Task: estimate the vdW-DF-cx result for orthorhombic Sn2Al2AgLiSe8 [Imm2] (remark: doubtful: it includes the strain energy of another functional's geometry).
Answer: formation energy referenced to the Imma phases of AgAlSnSe4 and LiAlSnSe4 -0.740 meV atom⁻¹